DFT results

When the band of the symmetric N-C stretch of CH3 bonded to N (one mode per cell) at the reacting site before the step NMe2* + H* → HNMe2 (earlier: HNMe2 dissociates at a bond to H) on bare Ir(111) (1.0 nm² cell) is calculated with GGA-PBEsol (remark: not checked against measurements), the surface-normal component of the infrared intensity per cell is 3.9 km/mol.